First-principles data

Q: What does PET-MAD, by classical dynamics give for ordered BaZr0.5Ti0.5O3 (#225) (element: O, temperature: 1200, vacancies: 2) (remark: an upper limit)?
A: The log10 of the O tracer diffusion coefficient (or its upper bound) at 1200 K with 2% O vacancies, from MD with a universal interatomic potential is -7.49 cm²/s and the base-10 logarithm of the oxygen ion conductivity (or its upper limit) at 1200 K with 2% vacancies on the oxygen sublattice from molecular dynamics using a universal machine-learning potential is -2.02 S/cm.

Task: estimate the PET-MAD, by classical dynamics result for Ba1 C1 O3 (#160) (element: O, temperature: 1200, vacancies: 2) (remark: an upper limit).
Answer: log10 of the O tracer diffusion coefficient (or its upper bound) at 1200 K with 2% O vacancies, from MD with a universal interatomic potential -6.19 cm²/s